Calculated properties

compound, system, method, remark, initial-state O 1s core-level shift (CLS) from the mean O binding energy in the defect-free film [eV], initial-state chemical shift of the O 1s XPS binding energy from the same atom's defect-free value [eV]
am-InGaZnO4, "O atom (neighbours Zn at 1.89 Å (which has 4 O), Zn at 1.90 Å (4 O), In at 2.08 Å (5 O); 3.85 Å from the defect) at an O vacancy holding one H (charge -1; as H on metal; the missing O was bonded to 3 In and 1 Ga; nearest metals Ga at 2.0 Å, Ga at 2.2 Å, In at 2.3 Å, In at 2.3 Å and In at 2.9 Å)", r2SCAN meta-GGA, "not checked against measurements; a learned potential made the glass; metals trap two of the electrons, and in HSE06 such forms are almost never as stable as charge +1; includes a lasting rearrangement of the glass; without the cell's charged background, about 0.2 eV higher per unit of positive charge; with the core hole its sign may differ", -0.23, -0.80